Computed values

Crystal  Symmetry  System  Method  Remark  Result
diamond cubic Si  Fd-3m  Al on Si's site next to S on Si's site, net spin 0 μB at charge +1 and 1 μB at charge 0  r2SCAN + one-dimensional multiphonon theory with HSE06 coupling  such values missed their lab check badly, and real capture can be far faster  direct multiphonon-emission cross section for valence-band hole capture at 300 K, q = 0 3.2e-19 cm²
bare ZrN(100)  -  etch step *NH2 + *NH → *N + NH3(g) (NH3 forming from NH2 and a neighbouring NH; once the site has reacted with 3 HF), 1.36 nm² cell  rev-vdW-DF2//r2SCAN+rVV10  not checked against measurements; a higher saddle may lie on the way; its electronic state is in doubt; the initial surface may have a lower form; the saddle covers only a later part of the step  barrier height 0.61 eV
La-doped tetragonal (P42/nmc) ZrO₂ with La on 12.5% of cation sites and compensating vacancies on 3.12% of O sites  -  polar-phase (001) in-plane lattice, ε∥ = +2%, this phase in its lowest-energy epitaxial orientation, single quasirandom Zr₂₈La₄O₆₂ supercell  HSE06 on r2SCAN+rVV10 geometries  the same calculation in r2SCAN+rVV10 missed its lab check; the polar phase is strongly distorted; the tetragonal cell is distorted, and is tetragonal only on average  total energy relative to the ferroelectric orthorhombic (Pca2_1) film -28.2 meV per formula unit
Ru(0001) with a quarter monolayer of atomic oxygen adsorbed at hcp hollows in a (2×2) arrangement  -  F atom (bonded to C) of intact adsorbed CF2, adsorption density 0.99 nm⁻²  PBEsol ΔSCF on r2SCAN+rVV10 geometries  not checked against measurements; at best metastable, as a reacted form is lower  BE(F 1s) + Φ(adsorbate-free surface) − BE(F 1s, F bonded to C in CF₂ gas) -4.31 eV
bare W(110)  -  band of the Hf-Cl stretch of Cl bonded to Hf and W (one mode per cell) at the reacting site after the step HfCl4 → HfCl3* + Cl*, 1.1 nm² cell  rev-vdW-DF2  such values missed their lab check in r2SCAN+rVV10; the product may have lower forms  ν̃_harm 293 cm-1
the reaction Ir(acac)(CO)2* → Ir(acac)(CO)* + CO* on Ir(211) precovered with 7.7 NH per nm²  -  1.82 nm² cell, acac: acetylacetonate  RPBE//rev-vdW-DF2  it may split as it lands; the barrier may be far too high, as the path may not begin at the reactant's lowest pose; the surface itself rearranges; the layer rearranges into a higher form than its reference, and a lower one may exist; the reactant is unbound in this method, so this means little  forward barrier Ea,fwd, referenced to the adsorbed reactant 0.66 eV
SiHCl₃* → SiHCl₂* + Cl* on a CoSi(100) slab (Co/Si-terminated) with a preadsorbed EtCp coverage of 1.9 nm⁻²  -  slab area 1.56 × 10⁻¹⁴ cm² per cell  harmonic transition-state theory on rev-vdW-DF2  this method missed its lab check on clean surfaces' barriers; any barrier to entering the layer is left out; DFT didn't follow the whole path  log10(sr) at 300 °C, with sr the reactive sticking coefficient without blocking by the layer -1.0
amorphous GaZnO_x (Ga/Zn = 1/1)  -  Zn atom (bonded to 4 O; 2.95 Å from the defect) at an O vacancy (charge +2; the missing O was bonded to 3 Ga; nearest metals Ga at 1.8 Å, Ga at 2.2 Å, Ga at 2.5 Å, Zn at 2.9 Å and Zn at 3.8 Å)  LAK on r2SCAN geometries  such values missed their lab check; a learned potential made the glass; includes a lasting rearrangement of the glass  nuclear quadrupole coupling constant C_Q of ⁶⁷Zn -23.9 MHz
amorphous HfO2 with 6.7 OH per nm²  -  C atom (bonded to 3 H and N; one of 8 alike) of intact adsorbed Zr(NMe2)4, coverage 0.84 per nm²  HSE06 ΔSCF on r2SCAN+rVV10 geometries  not checked against measurements; one small patch, and a learned potential made the glass; at best metastable, as a reacted form is lower; a bond of the surface opens  shift in C 1s binding energy from C bonded to 3 H and N in gas-phase Zr(NMe2)4 (mean over 8 atoms) -0.52 eV
alpha-Al2O3  R-3c  Ca on Al's site next to N on O's site, charge 0  r2SCAN  -  mean Bader charge on 2 O atoms at 2.8 Å from the defect centre -1.62 e; Bader charge of one O atom 2.9 Å from the defect center -1.67 e; Bader charge of one O atom 3.2 Å from the defect center -1.67 e; mean Bader charge on 2 O atoms at 3.4 Å from the defect centre -1.65 e; Bader charge of one Al atom 3.6 Å from the defect center 2.51 e; Bader charge of one O atom 4.1 Å from the defect center -1.68 e
monoclinic ZrO₂  P2₁/c  Ru-on-Zr substitution, charge 0, spin 1, about C1 symmetry, nucleus: O with 1 Ru at 2.02 Å and 2 Zr at 2.12 to 2.18 Å, 2.02 Å from the atom with the most spin  DD-PBE0 on HSE06 geometries  -  a_iso(¹⁷O) -1.29 MHz; ¹⁷O anisotropic hfi parameter (A∥ − a)/2 -5.61 MHz; ¹⁷O quadrupolar coupling constant CQ -4.90 MHz; Voronoi spin population of the atom 0.056 electrons
bare β-Si₃N₄ (0001) surface  -  N atom (bonded to 2 C and Hf, and to Si of the surface; one of 3 alike) of intact adsorbed Hf(NEtMe)4, adsorption density 0.67 nm⁻²  PBEsol ΔSCF on r2SCAN+rVV10 geometries  not checked against measurements; the surface is metastable, as it has a lower form; partly dissociated, with a bond stretched by over 18%  N 1s core-level shift relative to N bonded to 2 C and one Hf in gas-phase Hf(NEtMe)4 1.75 eV
surface reaction PtCl₂(CO)₂* → PtCl(CO)₂* + Cl* over PtSi(011), Si-terminated, axes b < a < c, with a preadsorbed I density of 5.7 per nm²  -  slab area 1.58 × 10⁻¹⁴ cm² per cell  harmonic transition-state theory on r2SCAN+rVV10//rev-vdW-DF2  the same calculation in rev-vdW-DF2 missed its lab check on clean surfaces' barriers; the surface itself rearranges; it may split as it lands; the barrier may be far too high, as the top wasn't joined to the reactant; no saddle, as the path falls straight to the products; may be too fast, as any rise to the separated fragments isn't counted  log10(kf/s⁻¹) at 200 °C 4.6; log10(kf/s⁻¹) at 300 °C 5.9; log10(kf/s⁻¹) at 400 °C 6.9
amorphous SiCN:H with a hydrogen content of 21 at.% (simulation cell Si₄₆N₃₂C₂₆H₂₈)  -  reaction Si-N + H2 → Si-H + H-N of one molecule with one Si-N bond, single bond of length 1.94 Å chosen for a low saddle-point energy, nearest neighbours 2 N and 2 C for the attacked Si and 3 Si for the leaving N, angles to the bond at the latter 103° and 144°  rev-vdW-DF2 on r2SCAN+rVV10 geometries  the same calculation in r2SCAN+rVV10 missed its lab check on reaction energies; the glass is a bond-switching model; this glass's gap and easiest reactions may be those of defects  E(product) − E(empty glass) − E(free molecule) -0.25 eV
the reactant complex of the gas-phase protolysis MoOCl3 + CH3CH(CH3)OH → MoO(CH3CH(CH3)O)Cl2 + HCl  -  doublet  ωB97X-D3(BJ)  -  interatomic distance R(Mo-Cl) for the bond cleaved during the reaction 2.32 Å; Mayer bond index of the Mo-Cl bond that the reaction cleaves 0.91; interatomic distance R(H-O) for the bond cleaved during the reaction 0.97 Å; Mayer bond index of the H-O bond that the reaction cleaves 0.92; r(Mo–O) for the bond made in the reaction 2.16 Å; Mayer bond index of the Mo-O bond that the reaction creates 0.33
gaseous Pt(NH2)2F4  -  -  ωB97X-D3(BJ)  spin-contaminated; a species has a lower, rearranged form  electric dipole moment 9.09 D
amorphous GaZnO_x (Ga/Zn = 2/1)  -  Ga atom (with a share of the trapped electrons; neighbours O at 1.95, 1.97 and 2.03 Å; nearest metal Zn at 2.41 Å; 1.56 Å from the defect) at an O vacancy (charge 0; the missing O was bonded to 2 Ga and 1 Zn; nearest metals Zn at 1.3 Å, Ga at 1.6 Å, Ga at 2.8 Å, Ga at 3.2 Å and Ga at 3.5 Å)  r2SCAN  such values missed their lab check; a learned potential made the glass; includes a lasting rearrangement of the glass  quadrupole interaction constant C_Q of the ⁷¹Ga nucleus -31.4 MHz; EFG asymmetry parameter η 0.19
cleavage of SiH₃CH₃* into SiH₂CH₃* + H* on a δ-Ni₂Si(100) slab (cell axes b < a < c) terminated by Ni and pre-covered by 5.7 Cl per nm²  -  slab area 1.05 × 10⁻¹⁴ cm² per cell  harmonic transition-state theory on rev-vdW-DF2  this method missed its lab check on clean surfaces' barriers; the saddle is mainly another motion than the bond's breaking  log10(kf/s⁻¹) at 200 °C 9.7; log10(kf/s⁻¹) at 300 °C 10.3; log10(kf/s⁻¹) at 400 °C 10.8; log10(sr) at 300 °C, with sr the reactive sticking coefficient without blocking by the layer 0.0
Cl2 adsorbed on θ-TaN(0001), with a full layer of NH in the places of the next N  -  coverage 1.12 per nm², reacted: split into 2 × Cl (unbound), 1 Cl-Cl bond opened  rev-vdW-DF2  not checked against measurements; an idealized termination; other products may be lower  reaction energy for chemisorption from the gas, with reaction at the surface (negative = exothermic) -1.44 eV
amorphous In-Ga-Zn oxide (In:Ga:Zn = 1:3:6)  -  O atom (bonded to 1 Ga and 2 Zn; 2.86 Å from the defect) at an O vacancy (charge +2; the missing O was bonded to 1 Ga and 3 Zn; nearest metals Zn at 2.3 Å, Zn at 2.5 Å, Zn at 2.6 Å, Ga at 2.8 Å and Zn at 3.2 Å)  r2SCAN  not checked against measurements; a learned potential made the glass; includes a lasting rearrangement of the glass; without the cell's charged background, about 0.2 eV higher per unit of positive charge; with the core hole its sign may differ  initial-state O 1s core-level shift (CLS) from the mean O binding energy in the defect-free film 0.05 eV; initial-state O 1s core-level binding energy shift relative to the same atom in the defect-free structure 0.41 eV
one Ti atom replacing an N atom in the topmost plane of the TiN(100) surface  -  Ti moves off-site on relaxation  r2SCAN+rVV10 on rescaled rev-vdW-DF2 geometries  the same calculation in rev-vdW-DF2 missed its lab check on pure metals; magnetic, but relaxed without spin; metastable, as the impurity lies lower away from the site  replacement energy of N by Ti, with solid Ti as the Ti source and gaseous NH₃ minus 3/2 H₂ as the N reservoir 5.00 eV
Hf–O scission reaction between HCl and a water-solvated hafnium silicate cluster (HfF₃-OSi(OH)₃)  -  3 more waters included explicitly, 1 mol dm⁻³ etchant with its components already associated, metal first takes up the new ligand  LC-ωPBE-D3(BJ)/SMD//B3LYP-D4  this method missed its lab check; in ωB97M-V/SMD it lies below a neighboring minimum, so is no barrier from that side; includes the metal's uptake of water; the metal may hold too few waters; forms with a further bridge, which can be much lower, were left out  ΔG of TS2 vs. separated reactants (H transfer, 25 °C) -71.8 kJ/mol
HfZrO4  Cmmm  Co on Hf's site  r2SCAN  -  Bader charge on Co for defect charge state q = +2 1.80 e; Bader charge on Co for defect charge state q = +1 1.79 e; Bader charge on Co for defect charge state q = 0 1.72 e; Bader charge on Co for defect charge state q = -2 1.42 e; Bader charge on Co for defect charge state q = -3 1.00 e
SiH3SiH2 adsorbed on Si-terminated C54-TiSi2(111) precovered with 3.9 (Cp) per nm²  -  1.82 nm² cell  rev-vdW-DF2  the surface itself rearranges; the layer has a lower arrangement that the search missed  shortest Si-Si bond length at the adsorbate/surface interface 2.35 Å; minimum bond length from adsorbed-species silicon to surface titanium 2.95 Å; minimum bond length from adsorbed-species hydrogen to surface titanium 1.98 Å; max. Si-H bond length (adsorbate) 1.56 Å; intra-adsorbate Si–Si bond length 2.38 Å
HCl* → Cl* + H* on tetragonal WSi₂(112), Si termination, Cl precoverage 8.0 nm⁻²  -  slab area 1.24 × 10⁻¹⁴ cm² per cell  rev-vdW-DF2  this method missed its lab check on clean surfaces' barriers; the layer has a lower arrangement that the search missed; the surface itself rearranges; counts from the reactant's rearranged layer; may include a further rebuilding of the surface  apparent activation barrier, referenced to the gas-phase reactant 0.33 eV; ΔΔE_TS (covered − clean, each vs. gas phase) 0.40 eV
gaseous Sr(OH)  -  name: hydroxostrontium  binary-encounter-Bethe (BEB) theory on G0W0 levels//ωB97X-D3(BJ)  not checked against measurements  electron collisional ionisation rate coefficient in a Maxwellian plasma with kT_e = 2 eV 4.2e-15 m³/s; electron collisional ionisation rate coefficient in a Maxwellian plasma with kT_e = 3 eV 1.4e-14 m³/s; electron collisional ionisation rate coefficient in a Maxwellian plasma with kT_e = 5 eV 4e-14 m³/s; electron collisional ionisation rate coefficient in a Maxwellian plasma with kT_e = 10 eV 1e-13 m³/s
amorphous In-Zn oxide (In:Zn = 1:3)  -  O atom (bonded to 1 In and 3 Zn; 3.25 Å from the defect) at an O vacancy (charge +2; the missing O was bonded to 1 In and 3 Zn; nearest metals Zn at 2.3 Å, Zn at 2.3 Å, Zn at 2.5 Å, In at 2.5 Å and Zn at 3.1 Å)  LAK on r2SCAN geometries  such values missed their lab check; a learned potential made the glass; includes a lasting rearrangement of the glass  ¹⁷O NMR quadrupolar coupling parameter C_Q 2.07 MHz
cleavage of the SiF-Si back bond (the Si-Si bond) by aqueous HF₂⁻ and NH₄⁺ at a corner of a ten-atom Si cluster capped with H, representing a Si(111) face  -  microsolvated by 3 additional H2O, c(preassociated etchant) = 1 mol/L, associative path  PBE0-D3(BJ)/SMD//B3LYP-D4  this method missed its lab check; no saddle was found, so a constrained structure stands in for it  ΔG‡ of TS2 (Si–Si scission, 25 °C) measured from the separated reactants 93.5 kJ/mol
CH3CHCH2N(CH3)CH3 adsorbed on Ni/Si-terminated NiSi(010) (axes b < a < c)  -  -  RPBE//rev-vdW-DF2  the same calculation in rev-vdW-DF2 missed its lab check  formation energy taking CH₄(g), NH₃(g) and H₂(g) as reference states 4.78 eV
reaction Ru(Me-amd)* → Ru(CH3NC(CH3)NCH2)* + H* on Al/Ru-terminated RuAl(110)  -  Me-amd: N,N'-dimethylacetamidinate  RPBE//rev-vdW-DF2  this method puts whole depositions too far uphill  reaction energy with each species adsorbed separately 0.19 eV
Ge₁ on bare wurtzite ZnO(10-10)  -  -  transition-state theory on r2SCAN+rVV10  this method missed its lab check on barriers; a lower site may have been missed; the adatom is metastable, as it's lower once it enters or rearranges the surface  hop frequency per pathway in the second easiest direction at 25 °C 2.4e-10 s⁻¹; hop frequency per pathway in the second easiest direction at 100 °C 6e-06 s⁻¹; hop frequency per pathway in the second easiest direction at 250 °C 0.63 s⁻¹; hop frequency per pathway in the second easiest direction at 400 °C 380 s⁻¹
the aqueous cleavage of the Ge-O bond of Ge(OH)F2-OSiH3 (a cluster model of SiGe's oxide) by H2O2 (keeping its O-O bond)  -  3 further explicit waters, etchant at 1 mol/L, associative path  r2SCAN-D4/SMD//B3LYP-D4  this method missed its lab check; no saddle was found, so a constrained structure stands in for it; in ωB97M-V/SMD it lies below a neighboring minimum, so is no barrier from that side  ΔG‡(TS1) vs. separated reactants (Ge–O formation, 25 °C) 18.7 kJ/mol